Calculated properties

PBEsol ΔSCF on r²SCAN+rVV10 geometries gives an N atom (in C12H31MoN4; bonded to C and Mo) of the adsorbed product of the step O-H* + Mo(NtBu)2(NMe2)2 → O-Mo(NtBu)(NHtBu)(NMe2)2* on OH-terminated α-cristobalite SiO2(101) bearing 4.9 single Si–OH groups per square nanometer (adsorbate coverage of 0.61 per nm²) (remark: its lab check passed, but had no case like this; the product may have lower forms) a core-level N 1s binding energy (from the vacuum level of the adsorbate-free surface, calibrated to one measured line) of 403.48 eV.
HSE06 ΔSCF on r²SCAN+rVV10 geometries gives an N atom (in BClH2N; bonded to 2 H and B; donating an H bond to N) of the adsorbed product of the step N-BCl2* + NH3 → N-BCl(NH2)* + HCl (earlier: BCl3 binds at N-H and loses Cl as HCl) on NH2/NH-terminated β-Si3N4(0001) with 6.0 NH2 nm⁻² and 6.0 NH nm⁻² (adsorbate coverage of 0.67 per nm²) (remark: its lab check passed, but had no case like this; the product may have lower forms) a core-level N 1s binding energy (from the vacuum level of the adsorbate-free surface, calibrated to one measured line) of 402.53 eV and a core-level N 1s binding-energy shift (relative to the substrate's own line) of 2.09 eV.